Simulation summary

## Ta2Nb2CN3(010) slab (space group C2/m), 6.0 Å film
r2SCAN meta-GGA results
density of states within about 0.2 eV of the Fermi energy: 0.502 states/eV per atom

## NbSSe (space group R3m)
LDA (VWN) results
density of states within about 0.2 eV of the Fermi energy: 0.891 states/eV per atom
mean magnitude of the group velocity on the Fermi surface: 2.317 10⁵ m/s

## rock-salt HfN(001) slab, 6.7 Å film
DFT (PBE) results
density of states within about 0.2 eV of the Fermi energy: 0.307 states/eV per atom

## AlCu, (10-10) film, about 7 Å thick ({211} on the underlying cubic axes)
DFT (PBE) results
density of states within about 0.2 eV of the Fermi energy: 0.286 states/eV per atom

## AuGa(001) slab (space group Pnma), 9.4 Å film
PBEsol+D3 results
remark: doubtful
density of states within about 0.2 eV of the Fermi energy: 0.385 states/eV per atom

## Si4C3Ge(010) slab (space group Cm), 4.8 Å film
DFT (PBE) results
density of states within about 0.2 eV of the Fermi energy: 0.307 states/eV per atom

## Ni2TlS2(101) slab (space group I4/mmm), 7.1 Å film
DFT (PBEsol) results
density of states within about 0.2 eV of the Fermi energy: 0.957 states/eV per atom

## NiSi(010) slab (space group Pmmn), 6.6 Å film
r2SCAN meta-GGA results
density of states within about 0.2 eV of the Fermi energy: 0.334 states/eV per atom

## fcc Pt(111) slab, 6.9 Å film
DFT (PBEsol) results
density of states within about 0.2 eV of the Fermi energy: 2.212 states/eV per atom

## rock-salt YBi
DFT-LDA results
density of states within about 0.2 eV of the Fermi energy: 0.153 states/eV per atom
mean magnitude of the group velocity on the Fermi surface: 7.313 10⁵ m/s

## Pd2Si(10-10) slab (space group P-62m), 22.4 Å film
DFT (PBEsol) results
density of states within about 0.2 eV of the Fermi energy: 0.225 states/eV per atom

## C54 TiSi2(100) slab, 3.6 Å film
DFT (PBE) results
density of states within about 0.2 eV of the Fermi energy: 0.646 states/eV per atom